With r²SCAN+rVV10, we obtain for Ge:Hf0.5Zr0.5O2, tetragonal P42/nmc, 6.25% cation-site substitution with 3.12% O-site vacancies that are not charge-compensated (fully relaxed, single Hf15Zr15Ge2O62 SQS) (remark: the cell is held, and may deform if free) an effective polar phonon frequency of 221 cm-1. With transition-state theory on ωB97M-V//r²SCAN+rVV10, we obtain for Mo(CO)6 adsorbed on a full inhibitor layer of aniline (bound by aniline + OH* → C6H6N* + H2O; 4.5 per nm²), less one molecule per cell, on amorphous Al2O3 with 7.2 OH/nm² (10 Pa gas pressure, 1.11 nm² cell) (remark: not checked against measurements; one patch of a glass that a learned potential made; the slab has a lower form; with estimated vibrations) a log10 of the equilibrium fractional coverage by the intact molecule, ignoring reactions (250 °C) of -8.5. With r²SCAN on r²SCAN+rVV10 geometries, we obtain for a free-standing (011) film of 8 cation layers cut from monoclinic (P21/c) HfO2 (with 2 H2O taken up on each face per 37 Å² cell) (remark: not checked against measurements; sensitive to the arrangement of H) a magnitude of the difference between its faces' vacuum levels of 0.01 eV. With HSE06 on r²SCAN geometries, we obtain for a Ga atom (with a share of the trapped electrons; neighbours O at 1.86, 1.90 and 1.98 Å; nearest metal Ga at 2.40 Å; 2.73 Å from the defect) at interstitial H (charge -1; as a hydroxyl; nearest metals Ga at 2.5 Å, Ga at 2.5 Å, Ga at 2.6 Å, Ga at 2.7 Å and Ga at 2.7 Å) in amorphous Ga2O3 (remark: such values missed their lab check; a learned potential made the glass; metals trap two of the electrons, and in HSE06 such forms are almost never as stable as charge +1; includes a lasting rearrangement of the glass) a quadrupole coupling C_Q of ⁷¹Ga of -32.7 MHz and a field-gradient asymmetry η of 0.70. Calculations on an O atom (bonded to 3 In; 3.87 Å from the defect) at interstitial H (charge +1; as a hydroxyl; nearest metals In at 2.6 Å, In at 2.7 Å, In at 2.7 Å, In at 2.8 Å and In at 3.0 Å) in a-In-Zn-O (cation ratio In:Zn = 5:1) with r2SCAN (remark: not checked against measurements; a learned potential made the glass; without the cell's charged background, about 0.2 eV higher per unit of positive charge; with the core hole its sign may differ) yield an initial-state O 1s binding-energy shift (relative to its element's mean in the defect-free film) of -0.04 eV and an initial-state O 1s binding-energy shift (relative to the same atom without the defect) of 0.11 eV. Calculations on InGaZnO4 (R3m) with F on 6.25% of the O sites (3.1×10²¹ cm⁻³) (crystal with Ga and Zn in separate layers, periodic array of neutral dopants, site beside 1 Ga and 3 Zn, at the undoped r2SCAN lattice, site symmetry 3m, no spin-orbit coupling) with LAK on r²SCAN geometries (remark: the same calculation in HSE06 missed its lab check; another form is close in energy, and other methods may prefer it) yield an optical effective mass along c (undoped host with as many electrons in rigid bands) of 0.960 m_e and an optical effective mass perpendicular to c (undoped host with as many electrons in rigid bands) of 0.555 m_e. Calculations on the solution equilibrium [Si(C2O4)(OH)4]^2- + C2H2O4 <=> [Si(C2O4)2(OH)2]^2- + 2 H2O with water as the solvent (ligand, in any protonation state: oxalate) with ωB97M-V/SMD//B3LYP-D4 with 12 explicit outer waters plus a DLPNO-CCSD(T) correction found without them (remark: not checked against measurements, and ωB97M-V/SMD's mean absolute error on binding constants is 1.8 log units) yield a log10 of the equilibrium constant at 25 °C of 12.7. With rev-vdW-DF2, we obtain for Sn_Se substitutional impurity in free-standing monolayer SnSe with a puckered honeycomb lattice (remark: such values missed their lab check) a transition level above valence band (0/-1) of 0.75 eV, a transition level below conduction band (0/-1) of 0.27 eV, a transition level relative to the vacuum level (0/-1) of -3.79 eV, a transition level above valence band (-1/-2) of 0.81 eV, a transition level below conduction band (-1/-2) of 0.20 eV and a transition level relative to the vacuum level (-1/-2) of -3.72 eV. With PBEsol, we obtain for Pca2₁ ZrO2 ((011) film, equibiaxial strain -2%, single domain, long axis labelled 1, polarization axis labelled 3 with its sense taken from the fluorite parent) (remark: not checked against measurements) an elastic constant C44 of 81 GPa, an elastic constant C55 of 93 GPa and an elastic constant C66 of 132 GPa. With r²SCAN-D4/SMD//B3LYP-D4, we obtain for the aqueous cleavage of the Si-N bond of Si(NH2)3-NH2 (a cluster model of silicon nitride) by NH2OH (by its O) (3 extra explicit H2O, [etchant] = 1 M, associative pathway) (remark: this method missed its lab check; the change with temperature is unreliable; ωB97M-V's Si-N barriers are far below those from measured etch rates) a log10 of the Eyring rate per bond in s⁻¹ (80 °C, 1 mol/L of etchant) of 3.8. Calculations on H2S adsorbed on TiN(111), with a full layer of F in the places of the next N (coverage 1.08 per nm², intact) with r²SCAN+rVV10 (remark: an idealized termination) yield a shortest nonbonded distance from adsorbate S to surface F of 3.08 Å and a largest change in S-H bond length on adsorption of 0.001 Å. With optB88-vdW//rev-vdW-DF2, we obtain for the process Hf(NH)Br2(a) → Hf(HBr)NBr(a) at the Hf/N-terminated HfN(100) surface (remark: this method puts whole depositions too far uphill; the program warned about an electronic state) a reaction energy (each species adsorbed separately) of 2.91 eV. Calculations on a Zn vacancy adjacent to W replacing In in InGaZnO4 (space group P2/m) (Ga and Zn ordered in rows, charge +2, spin 1/2, on the In site with 6 O at a mean 2.19 Å, about C1 symmetry, nucleus: Ga with 5 O at 1.87 to 2.18 Å, 1.87 Å from the atom with the most spin) with PBEsol on HSE06 geometries (remark: not fully relaxed) yield a quadrupole coupling eQVzz/h of ⁶⁹Ga of -9.56 MHz and a net spin on the atom (in its Voronoi cell) of -0.008 electrons. With HISS, we obtain for amorphous indium silicon zinc oxide with In:Si:Zn = 3:1:2 (remark: a learned potential made the glass; not checked against measurements; larger cells give narrower gaps) a calculated gap with tail states of 3.42 eV. Calculations on As replacing O in bixbyite In2O3 (charge +1, atom: As with 1 O at 1.88 Å and 3 In at 2.40 to 2.58 Å, part of the defect) with r2SCAN yield a Bader charge of As (ground state) of -0.15 e. Calculations on the gas-phase dissociative ionization e⁻ + Mo(Me-amd) → Mo + Me-amd⁺ (rearranged) + 2 e⁻ (Me-amd: N,N'-dimethylacetamidinato) with CCSD(T)//ωB97X-D3(BJ) (remark: not checked against measurements) yield a thermochemical threshold energy at 0 K of 10.99 eV.